Task: estimate the r2SCAN result for YZrAs2 in Fd-3m.
Answer: shear modulus 65 GPa and tensile modulus 161 GPa

Q: What does r2SCAN give for rhombohedral VSn$_2$La$_{12}$KO$_{24}$ in R3, #146?
A: The shear modulus is 32 GPa and the tensile modulus is 87 GPa.

Task: estimate the r²SCAN+rVV10 result for Ba5Ge3O in P4/ncc.
Answer: shear modulus 18 GPa and tensile modulus 43 GPa

Q: What does r²SCAN+rVV10 give for monoclinic YCs$_6$Sb$_3$ in P2$_1$/m, #11?
A: The shear modulus is 5 GPa and the tensile modulus is 14 GPa.

Task: estimate the r2SCAN result for Ni2AsTe2 in P63/mmc.
Answer: shear modulus 10 GPa and tensile modulus 27 GPa

Task: estimate the r2SCAN result for triclinic Cs$_5$SbTe$_4$O$_4$F$_{26}$ in P1, #1.
Answer: shear modulus 6 GPa and tensile modulus 16 GPa

Task: estimate the r2SCAN result for LaCuAl3 in I4mm.
Answer: shear modulus 58 GPa and tensile modulus 141 GPa

Task: estimate the r2SCAN result for GeSi6N4 in P21.
Answer: shear modulus 88 GPa and tensile modulus 216 GPa